DFT results

With HSEsol, we obtain for an indium-for-germanium substitution in a sheet of ordered Sn0.5Ge0.5Se2 (with 25% indium) (remark: doubtful: the k-mesh, or the interpolation on it, may be too coarse) an ionization energy of 6.4 eV.